## transition state of the gas-phase ligand metathesis of IrCl3 with SiH(CH3)3 yielding IrHCl2 and SiCl(CH3)3, triplet path, step 2 of 2
ωB97X-D3(BJ) results
magnitude of the imaginary frequency: 146 cm-1
Ir-Si distance (additional bond between the two reactants): 2.68 Å
Ir-Si Mayer bond order (additional bond between the two reactants): 0.42
total Hirshfeld charge on the first reactant's atoms: -0.23 e
net spin population on the first reactant's atoms: 1.97

## reaction Ru(C6H6)(tmm)* → Ru(cyclo[CCHCHCHCHCH])(tmm)* + H* on Ru(0001) precovered with 3.1 tmm per nm², 1.59 nm² cell, tmm: trimethylenemethane
optB88-vdW//rev-vdW-DF2 results
remark: the same calculation in rev-vdW-DF2 missed its lab check on clean surfaces' barriers; the barrier may be too high, as the path starts above the reactants' lowest state; it binds differently on the clean surface
energy of the transition state less that on the clean surface, both relative to the gas: 2.16 eV

## sinoite (disilicon dinitride oxide), N_O, net spin 2 μB at charge +1 and 1 μB at charge 0, in a metastable form at charge 0
HSE06 results
mass-weighted displacement ΔQ between the charge states (+1/0): 1.68 amu^½ Å
largest displacement of an atom between the charge states (+1/0): 0.30 Å

## clean alpha-Al2O3 (0001), ordered monolayer of the thiol C7H8S (R-SH → RS* + H*, R = benzyl, H* on a surface anion)
rev-vdW-DF2 results
remark: this kind of calculation missed its lab check
packing density with the lowest energy per molecule (out of 2.56, 3.41 and 5.11): 2.56 molecules/nm²

## O-deficient site (V_O) with added S close to the a-HfO2/a-In2O3 interface, 2.4 Å into the amorphous In2O3 from interface 1
HSE06 results
remark: one site in one model; shallow levels aren't counted; the passivant doesn't stay bonded at the defect; a nearby site is lower; a lower state of another sort isn't counted; includes a wider rearrangement of the stack; a more oxidized form may be more stable
stable charge across the gap of amorphous In2O3: 6 e

## amorphous In-Zn oxide (In:Zn = 1:2), O atom (neighbours Zn at 1.98 Å (which has 4 O), Zn at 1.99 Å (4 O), Zn at 2.00 Å (4 O), In at 2.08 Å (5 O); 2.38 Å from the defect) at an O vacancy (charge +2; the missing O was bonded to 2 In and 2 Zn; nearest metals In at 2.4 Å, Zn at 2.5 Å, Zn at 2.7 Å, In at 2.8 Å and Zn at 2.9 Å)
r2SCAN results
remark: not checked against measurements; a learned potential made the glass; includes a lasting rearrangement of the glass; without the cell's charged background, about 0.2 eV higher per unit of positive charge; with the core hole its sign may differ
initial-state O 1s binding-energy shift (relative to its element's mean in the defect-free film): 0.07 eV
initial-state O 1s binding-energy shift (relative to the same atom without the defect): 0.66 eV

## bare, unpassivated (001) surface of the monoclinic polymorph of HfO2, surface Hf atom (bonded to 6 O; 0.9 Å below the adsorbate-free surface's top heavy atom) beside reacted HCOOH (split into CHO2 (on Hf) and H (on O)), coverage 0.95 per nm²
r²SCAN+rVV10 results
remark: the surface is metastable, as it has a lower form; other products may be lower
shortest bond length Hf-O: 2.04 Å
longest bond length Hf-O: 2.23 Å

## silicon (space group #194), hexagonal-diamond structure, in shear on (0001) along [1-100], other stresses relaxed
RPBE results
true shear stress (at 21% shear strain): 8.45 GPa
true shear stress (at 24.5% shear strain): 8.70 GPa
true shear stress (at 28% shear strain): 8.63 GPa
true shear stress (at 31.5% shear strain): 8.24 GPa

## rutile tin dioxide (space group #136), Cd_Sn, net spin 1 μB at charge -1 and 0 μB at charge -2
HSE06 results
transition level above valence band (-1/-2): 1.29 eV
transition level below conduction band (-1/-2): 1.57 eV

## Zr (space group P63/mmc), Ca migration by the vacancy mechanism, on Zr's site, paired with a vacancy of Zr
RPBE on r²SCAN geometries results
remark: the same calculation in r2SCAN missed its lab check on differences between solutes
activation energy of diffusion with equilibrium vacancies: 2.57 eV
activation energy of diffusion at a fixed vacancy concentration: 0.51 eV

## a-InGaZnO (In:Ga:Zn = 5:1:6), 21 O atoms (those within 4 Å of the defect) at an O vacancy with one H 3.3 Å away (charge -1; as H on metal; the missing O was bonded to 2 In and 2 Zn; the metals nearest to the vacant site are In at 1.6 Å, Zn at 1.8 Å, Zn at 2.0 Å, Zn at 2.3 Å and Zn at 3.6 Å)
r2SCAN results
remark: not checked against measurements; a learned potential made the glass; it may ionize in a larger cell; metals trap two of the electrons, and in HSE06 such forms are almost never as stable as charge +1; without the cell's charged background, about 0.2 eV higher per unit of positive charge
mean initial-state O 1s binding-energy shift (relative to the same atoms without the defect): -0.04 eV

## second transition state in the aqueous oxidation of the Si-C bond of SiF3-CH2SiH3 (a cluster model of SiC or SiCO) by HO2⁻, 3 further explicit waters, etchant at 1 mol/L, multistep oxidation; at this point: Si-O forms
B3LYP-D4/C-PCM results
Si-C distance (bond to the leaving group): 1.894 Å
magnitude of the imaginary frequency: 66 cm-1
Si-O distance (forming bond): 2.594 Å
angle between the forming bond and the bond to the leaving group: 81 degrees